First-principles data

Compound & Space group & Case & Method & Result \\
\hline
alpha-quartz SiO$_{2}$ & - & complex formed by silicon-site magnesium and oxygen-site sulfur & r2SCAN meta-GGA & (+2/0) level relative to the valence band maximum 1.70 eV; (0/−1) level relative to the valence band maximum 2.94 eV; (−1/−2) level relative to the valence band maximum 3.61 eV \\
TaWB & Cmcm & (110) slab, outermost layer a half-occupied layer of W, subsurface B and, on the other side, outermost layer a half-occupied layer of W, subsurface Ta & r2SCAN meta-GGA & surface energy averaged over both terminations 4.28 J/m2; average tensile surface stress (τ$_{11}$ + τ$_{22}$)/2 3.2 N/m \\
CaAl$_{2}$SiO$_{6}$ & Cc & calcium-site lanthanum, at the defect's most favorable μ limit & r²SCAN with HSE06 band edges & formation energy at the VBM for charge state +1 -3.74 eV; formation energy at the VBM for charge state -1 7.75 eV; formation energy at the VBM for charge state -2 14.51 eV; formation energy at the VBM for charge state -3 21.04 eV \\
GeTe$_{1-x}$Se$_{x}$ (x = 0.067) & R3m & chemically disordered alloy & r²SCAN+rVV10 & formation energy -0.05 eV per atom \\
Zr$_{4}$Al$_{3}$C$_{6}$ & P6$_{3}$/mmc & (10-10) slab, outermost layer a half-occupied layer of Zr$_{4}$C$_{2}$, subsurface Zr$_{2}$Al$_{3}$C$_{5}$ & r2SCAN meta-GGA & tensile surface stress τ averaged over in-plane directions -1.5 N/m \\
brownmillerite Sr2In2O5 & Ima2 & F on O's site, site 8c at 0.02 0.74 0.24, in the growth that favours it most & r²SCAN with HSE06 band edges & ΔH$_{f}$ (E$_{F}$ = E$_{VBM}$ + E$_{g}$/2) -0.18 eV \\
Al2CS & I-42d & (101) surface, ending in half a plane of S over Al, from the bulk band edges & HSE06 hybrid DFT & electron affinity χ 3.96 eV \\
Hg$_{2}$CdZnS$_{4}$ & I-42m & (110) slab, outermost layer CdZnS$_{2}$, subsurface S, from the bulk band edges & r2SCAN meta-GGA & electron affinity χ 5.14 eV \\